First-principles data

r2SCAN + spin-orbit coupling gives SbS (P-3m1) (remark: The undoped crystal's own electrons and holes change the coefficient by 10 μV/K or more up to 10²⁰ per cm³ at 300 K, up to 10²⁰ at 600 K and up to 10²⁰ at 900 K, and the second set's often at heavier doping and lower temperature too. Those values, of which some even have their sign reversed, hang on the gap, and on giving electrons and holes the same relaxation time. r2SCAN usually makes a gap too narrow. HSE06 gives these bands a gap of 0.05 eV) a thermopower S (undoped, c direction, 300 K) of 46 μV/K, a thermopower S (undoped, c direction, 600 K) of 3 μV/K and a thermopower S (undoped, c direction, 900 K) of -114 μV/K. HSE06 + spin-orbit coupling gives Cu2ZnSnSe4 (I-42m) a Seebeck coefficient at zero doping and T = 300 K of -706 μV/K, a Seebeck coefficient at zero doping and T = 600 K of -340 μV/K and a Seebeck coefficient at zero doping and T = 900 K of -216 μV/K. HSE06 + spin-orbit coupling gives stannite Cu₂MgSe₄Sn a thermoelectric power of the undoped crystal parallel to the a axis at 600 K of -494 μV/K, a thermoelectric power of the undoped crystal parallel to the a axis at 900 K of -308 μV/K, a thermopower S (undoped, c direction, 600 K) of -535 μV/K and a thermopower S (undoped, c direction, 900 K) of -343 μV/K. r2SCAN + spin-orbit coupling predicts that orthorhombic BiISe (Pnma, orthorhombic) (remark: The undoped crystal's own electrons and holes change the coefficient by 10 μV/K or more up to 10¹⁸ per cm³ at 900 K, and the second set's often at heavier doping and lower temperature too. Those values hang on the gap, and on giving electrons and holes the same relaxation time. r2SCAN usually makes a gap too narrow. HSE06 gives these bands a gap of 1.39 eV) has a thermopower S (undoped, c direction, 900 K) of -39 μV/K.